Computed values

Calculations on ordered AlSe0.5S0.5 [R3m, no. 160] with PBE+D3(BJ) yield a mh* (harmonic average over directions) of 0.509 m0, a G_Hill of 19.53 GPa, an E_VRH of 48.84 GPa, an elastic modulus C11 of 102.7 GPa and an elastic modulus C12 of 27.01 GPa.
With PBE+D3(BJ), we obtain for InGaAl4P6 [C222] a mh* (harmonic average over directions) of 0.301 m0.
With TASK, we obtain for AlInS3 [Cm, no. 8] (-2% strain applied along the [010] axis) a mh* (harmonic average over directions) of 0.645 m0.
With revPBE, we obtain for tetragonal silicon disulfide a mh* (harmonic average over directions) of 1.504 m0.
With GLLB-SC, we obtain for SnSi2O6 [C222, no. 21] (remark: doubtful) a mh* (harmonic average over directions) of 2.314 m0.
Calculations on wurtzite boron arsenide [P63mc, no. 186] with GGA-PBE yield a mh* (harmonic average over directions) of 0.295 m0.
Calculations on ZrCdO2Br2 [P4mm, no. 99] (pressure: 4 GPa) with PBE+D3(BJ) (remark: doubtful) yield a mh* (harmonic average over directions) of 1.544 m0.
Calculations on PbNb2O6 (lead metaniobate) [R3, no. 146] ((0001) in-plane biaxial strain of +1%) with GGA-PBEsol (remark: doubtful) yield a mh* (harmonic average over directions) of 2.208 m0.
With GLLB-SC, we obtain for SrGeCl4 [P4/nmm] a mh* (harmonic average over directions) of 2.020 m0.
Calculations on ZrLaNO2 [Pmma, no. 51] with r2SCAN meta-GGA (remark: doubtful) yield a mh* (harmonic average over directions) of 0.662 m0.
Calculations on ordered In0.75Ga0.25Se [P3m1, no. 156] (+1% strain along [0001], no Poisson relaxation) with PBE+D3 yield a mh* (harmonic average over directions) of 0.144 m0.
Calculations on orthorhombic zinc tin nitride [Pna21, no. 33] with SCAN yield a mh* (harmonic average over directions) of 0.152 m0.
Calculations on Zn3CdSeTe3 [P3m1, no. 156] with GGA-PBEsol (remark: doubtful: the gap is so narrow that the bands may be inverted) yield a mh* (harmonic average over directions) of 0.177 m0.
Calculations on WMo3S3Se5 [P3m1] with DFT-LDA (remark: doubtful: the gap is so narrow that the bands may be inverted) yield a mh* (harmonic average over directions) of 1.087 m0.
Calculations on Ti3SrCa2O9 [Amm2, no. 38] with GGA-PBEsol yield a mh* (harmonic average over directions) of 1.194 m0.
Calculations on demicheleite-(Br) (bismuth sulfobromide) (ε_biax = +3% in the (100) plane, all other strains zero) with PBE+D3(BJ) (remark: doubtful) yield a mh* (harmonic average over directions) of 1.230 m0.